r2SCAN+rVV10//rev-vdW-DF2 run on CO₂(ads) → CO(ads) + O(ads) on Mo(110) with a preadsorbed CO density of 7.1 nm⁻², surface cell area 1.12 nm² (remark: the same calculation in rev-vdW-DF2 missed its lab check on clean surfaces' barriers; any barrier to entering the layer is left out; no saddle, as the path falls straight to the products) finished: E_max(proposed path) − E(gas-phase reactant) = -1.08 eV
ωB97M-V//PBE0-D3(BJ) run on gas-phase reaction AlHCl2 → AlHCl + Cl (remark: not checked against measurements) finished: BDE_298 = 499.8 kJ mol⁻¹, ΔG (298 K, 1 bar) = 460 kJ mol⁻¹, ΔG (500 K, 1 bar) = 432 kJ mol⁻¹, ΔG (700 K, 1 bar) = 405 kJ mol⁻¹
DFT (r2SCAN) run on low-density amorphous InGaZnO₄ (5.53 g/cm³), O atom (of a hydroxyl; neighbours Ga at 2.12 Å (which has 5 O), In at 2.23 Å (6 O), In at 2.27 Å (5 O); H at 0.964 Å; 0.96 Å from the defect) at interstitial H (charge +1; as a hydroxyl; nearest metals In at 2.6 Å, Ga at 2.6 Å, In at 3.0 Å, Ga at 3.0 Å and Zn at 3.5 Å) (remark: such values missed their lab check; a learned potential made the glass; includes a lasting rearrangement of the glass) finished: ¹⁷O quadrupole coupling C_Q (eQV_zz/h) = -6.91 MHz, electric-field-gradient (EFG) asymmetry η = 0.33
DFT (r2SCAN) run on InP (F-43m) with 6.25% of the In atoms replaced by C (1.2×10²¹ cm⁻³), periodic array of neutral dopants, at the undoped r2SCAN+rVV10 lattice, site symmetry 3m, no spin-orbit coupling (remark: not checked against measurements; another form is close in energy, and other methods may prefer it; one dopant per cell can't show mixed charge states) finished: host-band free-carrier density normalised to the dopant density = 0.00
DFT (r2SCAN) run on polar orthorhombic (Pca2_1) Hf₀.₅Zr₀.₅O₂, Sn on 6.25% of cation sites, uncompensated O vacancies on 3.12% of O sites, stress-free, one Hf₁₅Zr₁₅Sn₂O₆₂ SQS, monodomain, 1 = long axis, 3 = polarization direction with fluorite as the nonpolar reference (remark: not checked against measurements) finished: piezoelectric coefficient e33 = -1.14 C/m², piezoelectric coefficient e31 = -1.95 C/m², piezoelectric coefficient e32 = -1.75 C/m², piezoelectric coefficient e15 = -0.39 C/m², piezoelectric coefficient e24 = 0.62 C/m²
scalar-relativistic Hartree-Fock run on isolated system of one neutral hydrogen atom and one neutral boron atom, lowest-lying state found, unrestricted orbitals (remark: unlike r2SCAN's) finished: N↑ − N↓ at 0.25 Å separation = 2, N↑ − N↓ at 0.5 Å separation = 2, N↑ − N↓ at 0.6 Å separation = 2, N↑ − N↓ at 0.7 Å separation = 2
HISS run on an O vacancy near the interface of amorphous Al2O3 on amorphous In3GaZn2O8, 6.7 Å into the amorphous In3GaZn2O8 from interface 2, total charge +1, reaction: H in the O vacancy → the vacancy + H on a nearby anion (remark: one path at one site in one model; not checked against measurements) finished: forward reaction barrier = 0.56 eV
DFT (LDA) run on wurtzite ZnO with La on 4.17% of the cation sites and compensating vacancies on 2.08% of the cation sites, stress-free, one quasi-random Zn45La2O48 cell, single domain (remark: not checked against measurements) finished: piezoelectric coefficient e33 = 1.48 C/m², piezoelectric coefficient e31 = -0.50 C/m², piezoelectric coefficient e15 = -0.41 C/m², e31,eff of a substrate-clamped thin film = -1.24 C/m²
r2SCAN+rVV10 run on fluorinated m-HfO₂(-111) at a coverage of 18.3 F atoms nm⁻², surface Hf atom (bonded to 4 F and 4 O; 2.3 Å below the adsorbate-free surface's top heavy atom) beside intact adsorbed iPrOH, adsorbed at an areal density of 0.76/nm² (remark: the surface is metastable, as it has a lower form; a bond of the surface opens) finished: smallest bonded Hf–F distance = 1.94 Å, length of the longest hafnium–fluorine bond = 2.22 Å, smallest bonded Hf–O distance = 2.08 Å, length of the longest hafnium–oxygen bond = 2.36 Å
r2SCAN+rVV10 run on β-Si3N4(0001) with 6.0 OH and 6.0 NH per nm², etch step (*N)2(*NH)Si(OH) + HF(g) → (*N)2(*NH)SiF + H2O(g) (HF replacing OH, with a neighbouring group of the surface as the proton's relay), 1.50 nm² cell (remark: this method missed its lab check on barriers; a higher saddle may lie on the way; the saddle covers only a later part of the step; the saddle covers only part of the step; the surface is metastable, as it has a lower form) finished: backward activation energy Ea,b (adsorbed products as reference) = 2.09 eV
r2SCAN+rVV10 run on AlN(10-10), with one OH on each top Al and one H on each top N, after replacing 6.5 OH per nm² by F, 0.93 nm² surface cell (remark: the starting surface has a lower form) finished: broken back-bond count per simulation cell = 0.0
RPBE on rescaled PBEsol geometries run on cubic AlCo [No. 221], free-standing 0.55 nm diameter [100] nanowire, wire stoichiometry Al₃Co₃, 6 atoms in the 1D unit cell (remark: its moments gain little, and may vanish with more k-points) finished: Fermi-level DOS per atom = 0.827 states/(eV atom)
ωB97M-V//ωB97X-D3(BJ) run on the gas-phase dissociation SnH3Cl⁻ → SnH2Cl⁻ + H (remark: not checked against measurements) finished: ΔE of dissociation at 0 K = 1.15 eV
LC-ωPBE-D3(BJ)/SMD//B3LYP-D4 with no outer waters run on aqueous conversion of [TiO(C3H2O4)(H2O)3] (distorted octahedral, singlet, ligand bound by 2 carboxyl O) to [Ti(C3H3O4)(OH)3(H2O)] (octahedral, singlet, ligand bound by 2 carboxyl O, protonated at carboxyl O), balanced by liquid water; ligand, in any protonation state: malonate (remark: not checked against measurements) finished: standard Gibbs free energy change at 25 °C = 15.2 kJ mol⁻¹
ωB97M-V//ωB97X-D3(BJ) run on dissociative ionization of gaseous ICN into CN + I⁺ + 2 e⁻ by electron impact, parent molecule: cyanogen iodide finished: reaction threshold energy from thermochemistry at 0 K = 13.80 eV
B3LYP-D4/C-PCM run on TS3 for Ga–O bond cleavage in Ga(OH)₂(H₂O)-OGa(OH)₂(H₂O) (Ga₂O₃ cluster model) by aqueous HF₂⁻, 3 further explicit waters, etchant at 1 mol/L, a path on which the metal first binds the new group; at this point: Ga-O breaks finished: internuclear distance of the scissile Ga–O bond to the leaving group = 2.704 Å, absolute value of the imaginary frequency = 86 cm^-1
transition-state theory on rev-vdW-DF2//r2SCAN+rVV10 run on OH-terminated amorphous TiO₂ (4.1 OH nm⁻²), reaction O-H* + TiCl4 → O-TiCl3* + HCl, supercell area 1.46 nm², p_gas = 10 Pa (remark: not checked against measurements; one patch of a glass that a learned potential made) finished: Arrhenius activation energy of the gaseous product's desorption step, 250 °C = 0.30 eV, log10 k_des (k_des in s⁻¹) for the gaseous product at 250 °C = 12.3
HSE06 on r2SCAN geometries run on hexagonal GaN [No. 186], Al on Ga's site at the threading screw (c-type) dislocation, [0001] Burgers vector, [0001] line, energetically preferred core among those found, defect–defect distance along the line 10.4 Å (remark: not checked against measurements) finished: equilibrium charge state q at the dislocation core for EF = E_VBM + Eg/2 = 0.00 e, most stable charge state in the bulk with the Fermi level at mid-gap = 0.00 e
DD-PBE0 run on diffusion of the Ge interstitial or interstitialcy along the Σ19 (331)[1-10] symmetric tilt grain boundary in diamond-cubic Si, charge 0 (remark: not checked against measurements) finished: migration barrier Em, [1-10] direction = 0.34 eV, migration barrier Em, [11-6] direction = 1.84 eV, minimum migration barrier over directions, relative to the bulk value = -0.21 eV, migration barrier in the easiest direction minus the bulk's, plus the segregation energy = -1.62 eV
r2SCAN on r2SCAN+rVV10 geometries run on bare GaAs(110), C atom (bonded to O and 2 C; one of 2 alike) of intact adsorbed acetylacetone (enol), coverage 0.74 per nm² finished: atoms-in-molecules (AIM) charge on C in the ground state = 0.54 e
r2SCAN with HSE06 band edges run on rhombohedral FOY, substitutional Si on the O site (remark: an unsure finite-size correction; such peaks were too low in GaN) finished: photoluminescence peak energy for radiative recombination of a valence-band hole with the defect in charge state +2 = 2.40 eV
optB88-vdW//r2SCAN+rVV10 run on OH-terminated amorphous Al₂O₃ (7.2 OH nm⁻²), reaction [C4H7O2]* + MoO2Cl2 → Cl* + [C4H7O2]MoO2Cl* at a full inhibitor layer of butanoic acid (bound by nPrCOOH + OH* → C4H7O2* + H2O; 4.5 per nm²), 1.11 nm² supercell (remark: not checked against measurements; an unconfirmed saddle; one patch of a glass that a learned potential made; the slab has a lower form) finished: ΔETS (vs. separated reactants) = 0.71 eV, reaction barrier from the adsorbed state = 1.31 eV
r2SCAN+rVV10 run on OH-terminated amorphous Ta₂O₅ (4.7 OH nm⁻²), reaction Ru(tmm)(CO)3 → Ru(tmm)(CO)2* + CO (Ru(tmm)(CO)3 = tricarbonyl(trimethylenemethane)ruthenium) at a full inhibitor layer of aniline (bound by aniline + OH* → C6H6N* + H2O; 3.9 per nm²), less one molecule per cell,, 1.27 nm² supercell (remark: one patch of a glass that a learned potential made; the slab has a lower form) finished: net Bader charge of the reacting O atom at the TS = -1.21 e, net Bader charge of the reacting Ru atom at the TS = 0.87 e, net Bader charge of the reacting C atom at the TS = 1.11 e
ωB97M-V/SMD//B3LYP-D4 with 12 explicit outer waters run on aqueous equilibrium [CoCl3(H2O)3]⁻ + Cl⁻ ⇌ [CoCl4]²⁻ + 3 H2O (remark: this method missed its lab check; the method's mean absolute error on like measurements is 1.8 log units) finished: log10 of the stability constant at 25 °C = -4.1, ΔrG° at 25 °C = 23.4 kJ mol⁻¹